Computed values

| crystal | space group | case | functional | titanium vacancy energy E_vac with the random-phase approximation (RPA) correction [eV] |
|---|---|---|---|---|
| tetragonal TiNi2Rh | #123 | neutral vacant Ti site | r²SCAN with the RPA's correction | 3.85 |